Computed values

When interstitial F at the C core of the basal 30° Shockley partial in SiC in P63mc (4H polytype, Burgers vector 1/3⟨1-100⟩, line along ⟨11-20⟩, glide plane (0001), core structure: glide set, with its core atoms paired along the line, one defect per 12.3 Å of line) is calculated with DFT (r2SCAN) (remark: not checked against measurements), the transition level above the bulk valence band (0/-1, at the core) is 0.51 eV and the transition level above the bulk valence band (+1/-1, in the bulk) is 0.52 eV. We ran DFT (r2SCAN) on C substituting for P at the Ga core of the Lomer edge dislocation in cubic GaP in #216 (Burgers vector 1/2⟨110⟩, line along ⟨110⟩, glide plane (001), core structure: 5/7 ring, one defect per 15.4 Å of line) (remark: not checked against measurements; includes the potential of a charged line, which depends on the cell; the crystal between the cell's cores is strongly sheared) and found that its transition level above the bulk valence band (+1/-1, at the core) is 0.55 eV. When Ti_In substitutional defect at a 90° Shockley partial with In core in cubic InP in #216 (Burgers vector 1/6⟨112⟩, line along ⟨110⟩, glide plane (111), core structure: glide set, with the double-period reconstruction, one defect per 16.7 Å of line) is calculated with DFT (r2SCAN) (remark: not checked against measurements), the transition level above the bulk valence band (+1/0, in the bulk) is 0.66 eV. When Fe substituting for Ga at the As core of the Lomer edge dislocation in cubic GaAs in #216 (Burgers vector 1/2⟨110⟩, line along ⟨110⟩, glide plane (001), core structure: 5/7 ring, one defect per 16.0 Å of line) is calculated with DFT (r2SCAN) (remark: not checked against measurements; the crystal between the cell's cores is strongly sheared), the transition level above the bulk valence band (0/-1, in the bulk) is 0.48 eV. We ran DFT (r2SCAN) on As interstitial at the 90° Shockley partial dislocation in cubic Si in #227 (Burgers vector 1/6⟨112⟩, line along ⟨110⟩, glide plane (111), core structure: glide set, with the single-period reconstruction, one defect per 15.4 Å of line) (remark: not checked against measurements) and found that its transition level above the bulk valence band (0/-1, at the core) is 0.43 eV, its transition level above the bulk valence band (+3/0, in the bulk) is 0.16 eV and its transition level above the bulk valence band (0/-1, in the bulk) is 0.51 eV.